1. Ge(111) with one H bonded to every outermost Ge atom, etch step Cl(g) → Cl (on its neighbour Ge), with the surface's Ge-Ge parted (the first reaction of Cl• near the Ge-Ge back bond of (*Ge)GeCl3; once the site has reacted with 2 HCl), 1.25 nm² slab cell: r²SCAN+rVV10 (remark: this method missed its lab check on barriers; another bond may react more easily; no saddle was found; semilocal DFT tends to lower or remove radicals' barriers) energy barrier from the start of the reaction path 0.00 eV